Computed values

Q: What does DFT (PBE) give for a (1 1 0)-oriented GaP surface (slab thickness = 7.8 Å)?
A: The mean nearest-neighbour distance is 2.357 angstrom, the extent of the slab's atomic coordinates along the surface normal is 6.275 angstrom and the shortest nearest-neighbor distance is 2.345 angstrom.

Task: estimate the hybrid DFT (HSE06) result for In substituting for Pb (8-fold site) in alpha-Pb3V2O8 (space group C2) (1 in 6).
Answer: calculated largest gap near EF 2.892 eV and calculated HOMO-LUMO gap 0.000 eV